## YLa2Sb3 (space group Immm, No. 71)
r²SCAN+rVV10 results
L* (CIELAB colour): 68
CIELAB a*: 0.00
yellowness (b*): 0.00
CIELAB chroma: 1

## Ga9Ag2Ba3 (space group Immm, No. 71)
r²SCAN results
L* (CIELAB colour): 82
CIELAB a*: -1
yellowness (b*): 1
CIELAB chroma: 1